{"formula": "InNi2La2", "sg": "P4/mbm", "case": "(100) surface, d_slab = 15.0 Å", "xc": "PET-OMat-S (machine-learned potential)", "surface energy γ [J m-2]": 1.0}
{"formula": "HfNb2C3", "sg": "C2/m", "case": "(100) surface, 4.8 Å film", "xc": "PET-OMAD-S (machine-learned potential)", "surface energy γ [J m-2]": 3.5}
{"formula": "anatase-type ZrO2", "sg": "I41/amd", "case": "(001) surface, d_slab = 10.8 Å", "xc": "DFT-PBE", "surface energy γ [J m-2]": 1.1, "experimental value": "ZrO2 (amorphous): mean surface energy = 0.7 J/m² (surface enthalpy, derived from calorimetric data)"}
{"formula": "ZnMgO2", "sg": "Pmc21", "case": "(010) surface, d_slab = 5.6 Å", "xc": "DFT (LDA)", "remark": "doubtful: it includes the strain energy of another functional's geometry", "surface energy γ [J m-2]": 1.5}
{"formula": "CoMn", "sg": "P-6m2", "case": "(11-20) surface, d_slab = 4.9 Å", "xc": "WC", "remark": "doubtful: it includes the strain energy of another functional's geometry", "surface energy γ [J m-2]": 4.0}
{"formula": "KO3Br", "sg": "R3m", "case": "(11-20) surface, d_slab = 11.8 Å", "xc": "PET-OMat-S (machine-learned potential)", "surface energy γ [J m-2]": 0.1}
{"formula": "Pd3Rb2Se4", "sg": "Fddd", "case": "(010) surface, d_slab = 11.1 Å", "xc": "DFT-PBEsol", "surface energy γ [J m-2]": 0.8}
{"formula": "WTi", "sg": "Cmmm", "case": "(010) surface, d_slab = 11.3 Å", "xc": "DFT-PBE", "remark": "doubtful: it includes the strain energy of another functional's geometry", "surface energy γ [J m-2]": 2.4}